Computed values

RPBE on rescaled r2SCAN geometries run on NiSi (Pnma), C trapped at a vacancy of Ni (remark: not checked against measurements) finished: base-10 logarithm of the number of vacancies per host atom needed to bind half of the carbon atoms at 100 °C = -22.7, base-10 logarithm of the number of vacancies per host atom needed to bind half of the carbon atoms at 400 °C = -12.6, base-10 logarithm of the number of vacancies per host atom needed to bind half of the carbon atoms at 800 °C = -7.9
RPBE run on lone Sn adatom at a step of Cu(100) whose edge runs along a close-packed row (remark: the same calculation in r2SCAN+rVV10 missed its lab check on barriers) finished: hop barrier on the terrace at the top of the step = 0.424 eV, activation energy for adatom hopping along the foot of the step = 0.191 eV, descent saddle-point energy for the hop mechanism, relative to the upper-edge adsorption site = 0.770 eV, Ehrlich–Schwöbel barrier via hopping (saddle-point energy at the step minus that on the terrace) = 0.333 eV, Ea for step descent by exchange (initial state at the upper step edge) = 0.380 eV, ES barrier for descent by exchange, E_saddle(step) − E_saddle(terrace) = -0.057 eV
ωB97M-V/SMD//B3LYP-D4 run on breaking of the Si-Ge bond in a cluster model of SiGe, SiH2(GeH3)-GeH3, on reaction with F⁻ in the aqueous phase, explicit solvation by 4 further H2O, 1 mol dm⁻³ etchant, by an associative mechanism (remark: this method missed its lab check; ωB97M-V's barriers for Ge and SiGe are far above those from measured etch rates) finished: ΔG‡(25 °C, largest rise from reactants or any earlier minimum) = 78.1 kJ mol⁻¹, common logarithm of the transition-state theory (TST) rate per bond per second in 1 molar etchant at 25 °C = -0.9, log10 of the bimolecular Eyring rate constant per bond (L mol⁻¹ s⁻¹, 25 °C, dilute limit) = -0.9
HSE06-D3(BJ)//r2SCAN+rVV10 run on HfOF2 in the amorphous phase, ligand transfer F* + SiCl2(CH3)2 → Cl* + SiFCl(CH3)2, which hands Cl to a top Hf atom (originally bonded to 6 F), 1.39 nm² slab cell (remark: r2SCAN+rVV10 missed its lab check on barriers; a more strongly bound state lies off this path; one site of one small amorphous model; the barrier may be largely the molecule's release from another site) finished: Ea,overall (largest rise from any state to a later one, incl. desorption) = 1.06 eV
PW6B95-D3(BJ)//ωB97X-D3(BJ) run on precursor complex in the gas-phase ligand metathesis of SiH2ClCH3 with AlH3 giving SiH3Cl and AlH2(CH3), singlet spin state (remark: not checked against measurements) finished: enthalpy minus the summed enthalpies of the isolated reactants, all at 298 K = -41.3 kJ mol⁻¹
rev-vdW-DF2 run on SiH3SiH2SiH2 on Si-terminated CoSi2(111) with 1.8 preadsorbed PF3 per nm², slab cell with a surface area of 1.12 nm² (remark: this method missed its lab check on clean surfaces) finished: formation energy referenced to gas-phase SiH4 and H2 = -0.97 eV
r2SCAN run on a-InGaO (In:Ga = 2:1), In atom (bonded to 6 O; 2.89 Å from the defect) at interstitial H (charge -1; as a hydroxyl; nearest metals In at 2.4 Å, In at 2.5 Å, In at 2.5 Å, In at 2.9 Å and Ga at 3.2 Å) (remark: not checked against measurements; a learned potential made the glass; it may ionize in a larger cell; metals trap two of the electrons, and in HSE06 such forms are almost never as stable as charge +1; includes a lasting rearrangement of the glass; without the cell's charged background, about 0.2 eV higher per unit of positive charge; with the core hole its sign may differ) finished: initial-state In 1s core-level binding energy shift relative to the In average in the defect-free film = 0.39 eV, In 1s BE shift (initial state only, same atom, defective minus pristine) = -0.18 eV
HSE06 run on monoclinic zirconia (P2_1/c, No. 14), nearest-neighbor Mg_Zr–Cl_O pair, charge 0, spin 1/2, on the O site with 3 Zr at a mean 2.09 Å, about C1 symmetry, nucleus: Mg with 5 O at 1.95 to 2.45 Å and 1 Cl at 2.34 Å, part of the defect, 2.33 Å from the atom with the most spin (remark: this charge is never the stable one; the isotropic part lacks core polarization) finished: principal value of A(²⁵Mg) with the lowest magnitude = 0.85 MHz, ²⁵Mg HFC principal component Aii (middle in magnitude) = 1.47 MHz, magnesium-25 hyperfine interaction along the principal axis of strongest coupling = 1.61 MHz
optB88-vdW//rev-vdW-DF2 run on reaction Ru(chd)(CO)3* → Ru(cyclo[CH2CHCHCHCHCH])(CO)3* + H* on Al-terminated RuAl(100) precovered with 4.3 C2H5 per nm², 1.61 nm² cell, chd: 1,3-cyclohexadiene (remark: the same calculation in rev-vdW-DF2 missed its lab check on clean surfaces' barriers; the barrier may be too high, as the path starts above the reactants' lowest state; no saddle was found on the path; it binds differently on the clean surface) finished: E_top − E_top(clean surface) for the proposed reaction path, both vs. gas phase = 1.86 eV
r2SCAN run on Si3Ge in the P-4m2 structure with 0.521% substitution of Si by Sn (1.9×10²⁰ cm⁻³), chemically ordered alloy, neutral supercell dopants, site coordinated by 2 Si + 2 Ge, host r2SCAN lattice constants, mm2 site symmetry (remark: not checked against measurements; another form is close in energy, and other methods may prefer it) finished: mean radius R1 of the first coordination shell of Sn = 2.554 Å, smallest first-neighbour distance around tin = 2.540 Å, d_max(Sn–NN) = 2.569 Å, magnitude of the Sn off-centring from the lattice site = 0.00 Å, average nearest-neighbor distance of the replaced atom in the undoped crystal = 2.379 Å, average relative lattice constant change expected on relaxing the supercell = 0.075 %
HSE06 ΔSCF on r2SCAN+rVV10 geometries run on β-Si3N4(0001) with 6.0 NH2 and 6.0 NH per nm², Si atom (in a molecule with no bond to the surface; bonded to 3 O and C) of intact adsorbed Si(nPr)(OMe)3, coverage 0.67 per nm² (remark: not checked against measurements) finished: core-level Si 2p3/2 binding-energy shift (relative to Si bonded to 3 O and C in gaseous Si(nPr)(OMe)3) = -0.49 eV
r2SCAN+rVV10 run on initially unpassivated iridium (100) surface with fluorine adsorbed to an areal density of 20.4 atoms/nm², reaction 1/2 F2(g) → F(surface), 1.18 nm² slab cell (remark: this method missed its lab check; a rebuilt layer, which a real surface needn't reach) finished: coverage-averaged reaction energy, 0 → this coverage = -2.44 eV, mean reaction energy between 13.6 nm⁻² and this coverage = -1.87 eV
r2SCAN molecular dynamics run on boron nitride, boron recoil atom, h-BN structure, bonded to 3 N, 192-atom cell, 0 K, r2SCAN+rVV10 lattice parameters, PKA direction [-1 0.31 0.69 0.57] in four-index notation, 47° off-bond, 0.8 Å impact parameter on the N atom 4.0 Å ahead (remark: not checked against measurements; from the kinematics of one head-on collision with a free atom) finished: kinematic threshold energy Eth of incident Xe ions for any lasting lattice damage = 146 eV, knock-on threshold Eth (incident electron energy, any stable defect) = 173 keV
HSE06 run on O vacancy near the interface of orthorhombic Hf0.5Zr0.5O2(100) on amorphous Al2O3, 3-coordinated site (all Al) in amorphous Al2O3, 2.9 Å away from interface 2 (remark: one site in one model; the glass itself may hold the carrier; a lower structure may be missing; this method missed its lab check) finished: Et − EV (+2/0, o-Hf0.5Zr0.5O2) = 4.76 eV, ε(+2/0) below the CBM of orthorhombic Hf0.5Zr0.5O2 = 0.81 eV, (+2/0) charge transition level above the VBM of amorphous Al2O3 = 4.39 eV, (+2/0) charge transition level below the CBM of amorphous Al2O3 = 1.05 eV
LC-ωPBE-D3(BJ)/SMD//B3LYP-D4 with no outer waters run on half-cell reaction [WOF4(OH)]⁻(aq) + H⁺(aq) + e⁻ ⇌ [WOF4(H2O)]⁻(aq) (remark: the same calculation in ωB97M-V/SMD missed its lab check; the method's mean absolute error on like measurements is 0.44 V) finished: E⁰ vs. standard hydrogen electrode = -0.17 V
LAK on r2SCAN geometries run on non-crystalline In–Ga–Zn oxide with [In]:[Ga]:[Zn] = 1:1:2, O atom (bonded to 3 In; 3.56 Å from the defect) at interstitial H (charge -1; as a hydroxyl; nearest metals Zn at 2.5 Å, Zn at 2.6 Å, Zn at 2.6 Å, Zn at 2.6 Å and In at 2.7 Å) (remark: such values missed their lab check; a learned potential made the glass; it may ionize in a larger cell; metals trap two of the electrons, and in HSE06 such forms are almost never as stable as charge +1; includes a lasting rearrangement of the glass) finished: oxygen-17 quadrupolar coupling C_Q = 4.37 MHz
rev-vdW-DF2 run on cyclo[CCH(O)CH2CH2CCHCH2CH2] adsorbed on Rh(100) (remark: some starts fell apart, so it may be short-lived) finished: shortest O–Rh bond length between adsorbate and surface = 2.06 Å, shortest C–Rh bond length between adsorbate and surface = 2.03 Å, O–C bond distance in the adsorbate = 1.43 Å, d_max(C-C) within the adsorbate = 1.56 Å
DD-RSH-CAM run on hafnon (hafnium silicate), Ni_Si center (remark: this method missed its lab check on levels) finished: full width at half maximum of the emission band at 300 K for hole capture at charge -2 = 0.78 eV
HSE06 at r2SCAN's lattice run on 4H-SiC (P63mc), S on C's site next to Si on C's site, 4H polytype, charge +2, C1 symmetry, local vibrational mode: the 2nd highest of 3, in a phonon gap (remark: its lab check passed, but had no case like this) finished: vibrational frequency in the harmonic approximation = 684 cm-1
r2SCAN ΔSCF on r2SCAN+rVV10 geometries run on F/Si(100)-(2×1) (1 ML, one F per dimer atom), N atom (bonded to 2 C and Zr; one of 2 alike) of intact adsorbed ZrCp(NMe2)3, 0.85 nm⁻² coverage (remark: not checked against measurements; at best metastable, as a reacted form is lower) finished: ΔEB(N 1s) referenced to the mean of 3 N atoms bonded to 2 C and Zr in gas-phase CpZr(NMe2)3 = 0.65 eV, initial-state part of the N 1s shift (relative to N bonded to 2 C and Zr in gaseous ZrCp(NMe2)3, a mean over 3 such atoms) = 1.69 eV, final-state (screening) part of the N 1s shift (relative to N bonded to 2 C and Zr in gaseous ZrCp(NMe2)3, a mean over 3 such atoms) = -1.04 eV
HSE06 on r2SCAN+rVV10 geometries run on tetragonal (P42/nmc) HfO2 with La on 6.25% of the cation sites, compensating vacancies on 1.56% of the O sites and uncompensated vacancies on 1.56% of the O sites, stress-free, one quasi-random Hf30La2O62 cell (remark: not checked against measurements; the tetragonal cell is distorted, and is tetragonal only on average) finished: highest occupied level relative to that of the polar Pca2_1 phase, aligned at the anions = -0.81 eV, anion-aligned conduction band edge, with the polar Pca21 phase's conduction band edge as zero = 0.40 eV
RPBE on rescaled rev-vdW-DF2 geometries run on subsurface interstitial N under the W(100) surface, 1.2 N atoms/nm², most stable site up to 2.15 Å deep (remark: the same calculation in rev-vdW-DF2 missed its lab check on pure metals) finished: incorporation energy of N with μ_N = E(NH3) − 3/2 E(H2) (gas-phase molecules, negative when exothermic) = 1.74 eV, energy referenced to nitrogen adsorbed on the surface = 2.55 eV
HISS run on tetragonal strontium titanate, Mn_Ti center, total magnetization (μB): 3 for q = 0, 4 for q = -1 (remark: depends on the cell's size; may include a distortion of the host itself; this method missed its lab check) finished: (−/0) charge transition level above the VBM = 2.22 eV, (−/0) charge transition level below the CBM = 1.84 eV
r2SCAN+rVV10 run on hydroxylated α-Al2O3(0001), with 15.3 bridging OH per nm², band of the bend of OH bonded to two Al (the 3rd highest in wavenumber of 3 such; one mode per cell) at the reacting site before the step O-H* + Si(nPr)Cl3 → O-Si(nPr)Cl2* + HCl, 1.4 nm² cell (remark: such values missed their lab check in r2SCAN+rVV10; less sure, as it couples to atoms that were held) finished: vibrational frequency in the harmonic approximation = 761 cm-1, harmonic frequency with H replaced by D = 606 cm-1
rev-vdW-DF2 run on splitting of surface-bound AlCl3 into surface-bound AlCl2 and Cl on the Al/Ir-terminated (110) face of IrAl already carrying 2.9 CH2CHCH2 adsorbates per square nanometer, slab cell with a surface area of 1.02 nm² (remark: this method missed its lab check on clean surfaces' barriers; the saddle has no imaginary mode on a rigid slab; the clean surface's value is doubtful) finished: transition-state destabilisation relative to the clean surface, both energies referenced to the gas (positive = less stable) = -0.16 eV
HSE06 on r2SCAN+rVV10 geometries run on vertically stacked bilayer of PtSSe over ZrS2 (PtSSe ordered S-Pt-Se from below) in AbC AbC stacking, anion positions in capital letters, lowest plane first, strained to remove the lattice mismatch (remark: not checked against measurements) finished: E_VBM relative to the top-surface vacuum level, at k = Γ + 0.24(K − Γ) = -5.932 eV, wavefunction weight on layer 1 from the bottom at the valence band edge Ev = 20 %, wavefunction weight on layer 2 from the bottom at the valence band edge Ev = 80 %, CBM at M vs. vacuum (top surface) = -4.498 eV, proportion of the conduction-band-edge state localised in layer 1 from the bottom = 99 %, proportion of the conduction-band-edge state localised in layer 2 from the bottom = 1 %
r2SCAN run on a-GaZnO (Ga:Zn = 2:1), O atom (bonded to 2 Ga and 1 Zn; 2.73 Å from the defect) at interstitial H (charge +1; as a hydroxyl; nearest metals Zn at 2.3 Å, Ga at 2.4 Å, Zn at 2.8 Å, Ga at 3.0 Å and Ga at 3.1 Å) (remark: such values missed their lab check; a learned potential made the glass) finished: oxygen-17 quadrupolar coupling C_Q = 5.95 MHz, η (EFG) = 0.58
DD-PBE0 on r2SCAN geometries run on added Zn atom in a-SiOCN (11% H), charge state +2, EF at midgap, averaged over the lowest-energy site of each cell (remark: not checked against measurements; the glass is a bond-switching model) finished: incorporation energy relative to an isolated Zn atom = 1.28 eV
HSE06 run on orthorhombic lead zirconate, Sc_Zr center, μi = μi(pure element) for every species (remark: a hybrid suits this metal reservoir poorly; not checked against measurements) finished: defect formation energy E^f for a mid-gap Fermi level = 0.65 eV, most stable charge state with the Fermi level at midgap = -1 e, E_form at the VBM (q = -1) = 2.62 eV
HSE06-D3(BJ)//r2SCAN+rVV10 run on ZnF2(110) with an extra ZnF2 formula unit, ligand transfer F* + AlCl(CH3)2 → Cl* + AlF(CH3)2, which hands Cl to the added Zn atom (originally bonded to 5 F), 1.65 nm² slab cell (remark: not checked against measurements) finished: ΔE_ads before reaction (negative if bound) = -2.39 eV, reaction energy from the separated reactants to the adsorbed products, before desorption = -2.47 eV, ΔEr between separated reactants and separated products, surface in its lowest-lying structure found = -0.67 eV
r2SCAN with a full core hole run on amorphous Ga-Zn oxide (Ga:Zn = 5:1), O atom (neighbours Ga at 1.86 Å (which has 4 O), Ga at 1.87 Å (4 O), Zn at 1.97 Å (4 O); 2.23 Å from the defect) at an O vacancy (charge +2; the missing O was bonded to 2 Ga and 1 Zn; nearest metals Ga at 2.0 Å, Zn at 2.4 Å, Ga at 2.9 Å, Ga at 3.0 Å and Ga at 3.1 Å), 1 eV broadening, energy scale calibrated to ZnO's measured peak (remark: not checked against measurements; a learned potential made the glass; includes a lasting rearrangement of the glass) finished: cross section at the 1st of 2 maxima in the O K-edge NEXAFS spectrum = 1.43 Mb, σ_peak (O K-edge, 2nd of 2 peaks) = 1.03 Mb
HSE06 ΔSCF on r2SCAN geometries run on non-crystalline In–Ga–Zn oxide with [In]:[Ga]:[Zn] = 1:3:2, Ga atom (with a share of the trapped electrons; neighbours O at 1.85, 1.90 and 1.92 Å; nearest metal Ga at 2.44 Å; 1.75 Å from the defect) at an O vacancy (charge 0; the missing O was bonded to 1 In and 2 Ga; nearest metals Ga at 1.6 Å, Ga at 1.8 Å, In at 2.5 Å, Ga at 3.0 Å and Zn at 3.2 Å) (remark: not checked against measurements; a learned potential made the glass) finished: Ga 2p core-level binding energy shift relative to the Ga average in the defect-free film = -0.51 eV